Simulation summary

transition-state theory on r2SCAN+rVV10 predicts that a Fe adatom on Au(100) (remark: this method missed its lab check on barriers; the prefactor is assumed, and may be tenfold off) has a rate per path of exchange with a surface atom (25 °C) of 2.6e+08 s⁻¹, a rate per path of exchange with a surface atom (100 °C) of 1.9e+09 s⁻¹, a rate per path of exchange with a surface atom (250 °C) of 1.9e+10 s⁻¹ and a rate per path of exchange with a surface atom (400 °C) of 6.9e+10 s⁻¹.
transition-state theory on r2SCAN+rVV10 gives a single Pb adatom on W(100) (remark: this method missed its lab check on barriers; the program warned about an electronic state; the slab's magnetism may be an artefact; the prefactor is assumed, and may be tenfold off) a rate per path of exchange with a surface atom (25 °C) of 1.6e-18 s⁻¹, a rate per path of exchange with a surface atom (100 °C) of 2e-12 s⁻¹, a rate per path of exchange with a surface atom (250 °C) of 1.7e-05 s⁻¹ and a rate per path of exchange with a surface atom (400 °C) of 0.12 s⁻¹.